[HSE] Au2Al (P6_3/mmc) (remark: doubtful: it includes the strain energy of another functional's geometry): ΔH_f = -0.28 eV/atom; vs experimental value: Au2Al (phase not stated): formation enthalpy = -25 kcal/mol, or -0.361 eV/atom (298 K)
[vdW-DF-C09] V3MoCo3Al (P-6m2) (remark: doubtful: it includes the strain energy of another functional's geometry): ΔH_f = 0.02 eV/atom